Computed values

| compound | space group | case | method | remark | result |
|---|---|---|---|---|---|
| Ga2Sb4P5As | P3m1 | - | DFT-PBEsol | - | heat of formation 0.12 eV atom⁻¹ |
| Cu2MnHfS4 | I-42m | +1% biaxial strain in the (010) plane | PET-OMat-S (machine-learned potential) | - | volume per atom 20.5 Å³ per atom |
| WReS2Te2 | Cm | at 6 GPa | r2SCAN+D3(BJ)-ATM | - | volume per atom 19.7 Å³ per atom |
| MgFeCu2N | P4/mmm | - | DFT (r2SCAN) | doubtful: two programs disagree under PBEsol | largest on-site spin moment 2.395 μ_B |
| CsLi2I3 | P-4m2 | - | hybrid DFT (HSE06) | - | calculated E_gap 5.03 eV |
| WTi2Si2C5 | R3m | - | TM | - | calculated E_gap 0.00 eV |
| Y2SeO6 | I-42m | -2% biaxial strain in the (110) plane | DFT (r2SCAN) | - | me* 0.73 mₑ |
| Lu3InO6 | R-3 | - | DFT (r2SCAN) | - | calculated E_gap 3.77 eV |
| C5H10N2Te2 | C2/c | at 6 GPa | r2SCAN+rVV10 | - | me* 1.00 mₑ |
| Pb3SiSe | Imma | - | DFT-PBEsol | - | volume per atom 29.6 Å³ per atom |
| Ni3Ag2Cu2 | C2/m | - | SOGGA | - | magnetic moment per atom 0.16 μB per atom |
| Sc4CoRu3C8 | I-42m | at 6 GPa | DFT (r2SCAN) | - | calculated E_gap 0.00 eV |
| MgLa3O | Pm-3m | at 1 GPa | DFT (r2SCAN) | - | volume per atom 26.4 Å³ per atom |
| Hf3Zr3PtNi | R3 | - | optPBE-vdW | - | electronic density of states near the Fermi level (within about 0.2 eV) 1.233 states/eV per atom |
| Cu2HgSnSSe3 | Cm | - | PET-OMat-S+D3(BJ) (machine-learned potential) | - | incompressibility 62 GPa |
| W2Mo5Co | Pmmm | - | DFT-PBEsol | - | electronic density of states near the Fermi level (within about 0.2 eV) 0.832 states/eV per atom; spin polarisation near the Fermi level -20.22 %; arithmetic mean of the Voigt and Reuss shear moduli 114.1 GPa; Hill-averaged Young's modulus 301.2 GPa; largest on-site spin moment 1.231 μ_B; Hill-averaged Poisson ratio 0.320 |